{"formula": "CdScGaSe₂Te₂", "sg": "C2", "xc": "MACE-MPA-0 (machine-learned potential)", "formation energy [eV/atom]": -0.7}
{"formula": "TiVP", "sg": "Pmmn", "xc": "r²SCAN", "remark": "doubtful: it includes the strain energy of another functional's geometry", "formation energy [eV/atom]": -1.1}
{"formula": "NbSn₃S₈", "sg": "P-3m1", "xc": "optPBE-vdW", "formation energy [eV/atom]": -0.6}
{"formula": "Sn₂SiGe₃", "sg": "Cm", "xc": "GGA-PBEsol", "formation energy [eV/atom]": 0.1}